Calculated properties

Q: What does r²SCAN give for La2MnZnN (P4/mmm)?
A: The La 5d orbital occupancy per atom is 2.3, the EF-referenced center of mass of the occupied La 5d partial DOS is -1.95 eV, the La 4f orbital occupancy per atom is 0.2, the EF-referenced center of mass of the occupied La 4f partial DOS is -1.75 eV, the Mn 3d orbital occupancy per atom is 5.4 and the EF-referenced center of mass of the occupied Mn 3d partial DOS is -3.09 eV.

Task: estimate the r²SCAN result for hexagonal Zr6FePd2 (P-62m, #189).
Answer: width of the hyperbolic frequency range 0.00 eV and interband ε2 averaged over 800–2500 nm 59

Q: What does r2SCAN+rVV10 give for tetragonal Rb2CuCl5 (I4mm, #107)?
A: The V/N is 28.1 Å^3/atom.

Q: What does r²SCAN give for LuZrGe4 (Amm2)?
A: The ωp is 4.23 eV, the rms band velocity at the Fermi level is 7.06 ×10⁵ m/s, the product of resistivity and mean free path is 21.1 ×10⁻¹⁶ Ω m², the lowest Drude plasma frequency is 2.52 eV, the Drude plasma energy (maximum over directions) is 4.94 eV and the electrical resistivity times electron mean free path (ρ·λ) for transport along the best axis is 16.2 ×10⁻¹⁶ Ω m².

Task: estimate the r2SCAN + spin-orbit coupling result for hexagonal FeAs (P6_3/mmc, #194).
Answer: iron orbital moment m_orb for S ∥ c 0.081 μ_B and orbital magnetic moment of iron with spins along [120] 0.064 μ_B

Q: What does r2SCAN+U give for orthorhombic NiCoF4 (Cmmm, #65)?
A: The elastic shear modulus is 35.6 GPa, the Young's modulus is 97.1 GPa, the Poisson's ratio σ is 0.37, the ρ is 4.69 g/cm³, the modulus of hydrostatic compression is 119 GPa and the A^U is 5.1.

Q: What does r2SCAN+U give for Ag2CuZnF6 (P21/c)?
A: The average atomic basin volume of silver from Bader analysis is 17.9 Å³, the average atomic basin volume of copper from Bader analysis is 8.6 Å³, the average atomic basin volume of zinc from Bader analysis is 8.2 Å³ and the average atomic basin volume of fluorine from Bader analysis is 11.9 Å³.

Q: What does r²SCAN give for CaLaPtGa (Amm2)?
A: The Ga 4s orbital occupancy per atom is 1.4, the EF-referenced center of mass of the occupied Ga 4s partial DOS is -6.20 eV, the Ga 4p orbital occupancy per atom is 2.5 and the EF-referenced center of mass of the occupied Ga 4p partial DOS is -1.89 eV.

Task: estimate the r²SCAN result for cubic Hf6Pd7Ga16 (Fm-3m, #225).
Answer: V/N 16.2 Å^3/atom

Q: What does r²SCAN give for tetragonal ScNi2Au (P4/mmm, #123)?
A: The reflectance at 450 nm is 59 %, the reflectance at 550 nm is 60 %, the reflectance at 633 nm is 65 % and the reflectance at 650 nm is 67 %.

Q: What does r²SCAN give for BaNiSn (C2/m)?
A: The incompressibility is 31 GPa.

Task: estimate the r²SCAN result for tetragonal HfNiCuSi2 (I-4m2, #119).
Answer: electric field gradient Vzz at Si 0.78 ×10²¹ V/m² and ηQ(Si) 0.95